DFT results

| Compound | Symmetry | System | Theory | Remark | Work function [eV] | lab value |
|---|---|---|---|---|---|---|
| Mo | Im-3m, #229 | (533) face, miscut from (211), without reconstruction | LDA on rescaled PBEsol geometries | not checked against measurements | 4.3 | Mo (Im-3m): work function = 4.55 eV (zero-temperature intercept of linear fit in T) |